Simulation summary

HSE06 + one-dimensional multiphonon theory gives mercury substituting for tin in cassiterite (tin dioxide) (net spin moment: 1 μB for charge -1, 0 μB for charge -2) (remark: from an extrapolated curve; other routes probably dominate; such values missed their lab check badly, and real capture can be far faster) a direct multiphonon capture cross-section at 300 K (hole capture at charge -2) of 2.6e-22 cm², a direct multiphonon capture cross-section at 150 K (hole capture at charge -2) of 1.1e-22 cm², a direct multiphonon capture cross-section at 450 K (hole capture at charge -2) of 1.2e-21 cm², a direct multiphonon capture coefficient at 300 K (hole capture at charge -2) of 2.5e-15 cm³/s and an activation energy of the capture cross-section near 300 K (hole capture at charge -2) of 0.07 eV.
PW6B95-D3(BJ)//ωB97X-D3(BJ) gives the gas-phase oxidative addition NbCp(CO)3 + CH3OH → NbH(CH3O)Cp(CO)3 (remark: the same calculation in ωB97M-V missed its lab check on transition metals' reaction enthalpies) a reaction enthalpy at 298 K of -73.8 kJ/mol.
rev-vdW-DF2 gives an adlayer of Me-amd on Al/Cu-terminated θ-CuAl2(101) (1.41 nm² cell, Me-amd: N,N'-dimethylacetamidinate) (remark: not checked against measurements; the surface itself rearranges; may be far too high, as forms that rebuild the surface were set aside) a mean formation energy per adsorbate (5.0 per nm², against CH4(g), NH3(g) and H2(g)) of 4.32 eV.
PBEsol ΔSCF on r2SCAN+rVV10 geometries gives a surface Ga atom (bonded to 3 As, and to C of the adsorbate; 0.5 Å below the adsorbate-free surface's top heavy atom) beside intact adsorbed CO on clean (110) surface of GaAs (adsorption density 0.74 nm⁻²) (remark: its lab check passed, but had no case like this; its calibration, in a metal, may not carry over) a core-level Ga 2p3/2 binding energy (from the vacuum level of the adsorbate-free surface, calibrated to one measured line) of 1121.95 eV.